Computed values

r2SCAN meta-GGA gives Cs2Zr(BO3)2 (R-3m) a density of 4.49 g/cm³, an energy above competing phases of -5 meV/atom and a cohesive energy of 6.11 eV/atom.